[r2SCAN] V2AlC (P63/mmc), Co on V's site: magnetic moment of Co = 1.16 μB, relaxation volume = -1.6 Å³, shortest Co-C distance = 2.01 Å
[optB86b-vdW on r2SCAN geometries] Ti (P63/mmc), cobalt diffusion by exchange with a vacancy, on Ti's site, paired with a vacancy of Ti: magnetic moment of Co (in the lowest state) = 0.15 μB
[r2SCAN] Ti2N (P42/mnm), cobalt diffusion by exchange with a vacancy, on Ti's site, paired with a vacancy of Ti: magnetic moment of Co (at the transition state) = 1.35 μB, relaxation volume (at the transition state) = -6.4 Å³, shortest Co-N distance (at the transition state) = 1.97 Å
[optB86b-vdW on r2SCAN geometries] Ta2AlC (P63/mmc), Co(Ta): magnetic moment of Co = 0.59 μB
[optB86b-vdW on r2SCAN geometries] RuAl (Pm-3m), Co(Al): magnetic moment of Co = 1.27 μB
[RPBE on rescaled PBEsol geometries] Mo (Im-3m), solute Co on the (110) surface, unreconstructed, with the step along [1-11], on the vicinal (5 4 -1) surface with terraces 11.5 Å wide, one Co per 8.1 Å of step, with Co in place of a top-layer Mo atom in the terrace's middle: magnetic moment of Co = 1.3 μB
[RPBE on r2SCAN geometries] Ta (P42/mnm), Co(Ta), the lowest of the inequivalent sites: magnetic moment of Co = 0.0 μB
[r2SCAN] Zr (P63/mmc), interstitial cobalt diffusion: magnetic moment of Co (in the lowest state) = 0.0 μB, relaxation volume (in the lowest state) = 12.6 Å³, shortest Co-Zr distance (in the lowest state) = 2.39 Å